First-principles data

N(CH3)2* → CH3NCH2* + H* on the Si-terminated CoSi2(111) surface; harmonic transition-state theory on rev-vdW-DF2 (remark: this method missed its lab check on barriers); log10 of the forward rate constant in s⁻¹ (200 °C) 2.4; log10 of the forward rate constant in s⁻¹ (300 °C) 4.4; log10 of the forward rate constant in s⁻¹ (400 °C) 5.8; log10 of the backward rate constant in s⁻¹ (300 °C, per site at unit coverages) 6.0
a-Al2O3/bixbyite In2O3(001), In atom (bonded to 6 O at 2.13 to 2.22 Å; 6.2 Å into the bixbyite In2O3 from the interface) in a stack; PBEsol ΔSCF on HSE06 geometries (remark: atoms' shifts narrowly missed their lab check; one small model of the interface); core-level In 3d binding-energy shift (relative to the mean line inside the bixbyite In2O3) 0.00 eV; initial-state part of the In 3d shift (relative to the mean line inside the bixbyite In2O3) 0.00 eV; final-state (screening) part of the In 3d shift (relative to the mean line inside the bixbyite In2O3) 0.00 eV